Calculated properties

## gas-phase reaction MoCpMe(CO)3 + NH3 → MoMe(NH2)(CO)3 + CpH
PBE0-D3(BJ) results
remark: not checked against measurements
reaction enthalpy at 298 K: 200.7 kJ/mol
ΔS of reaction at T = 298 K and p = 1 bar: 47 J/(mol K)